Compound & Space group & Method & Remark & Result \\
\hline
La2Y2Ge2O & #139 & PBEsol+SOC & - & D(E) averaged from about 0.2 eV below to about 0.2 eV above EF 0.984 states/eV per atom \\
TiNiCu2 & P21/m & r2SCAN & - & bulk modulus B 164 GPa \\
NaUO3 & Pm-3m & LDA+U & - & magnetization M 0.2 Bohr magnetons per atom \\
Mg-Sc compound Mg5Sc3 & #139 & BLYP & doubtful: it includes the strain energy of another functional's geometry & E_f 0.0 eV/atom \\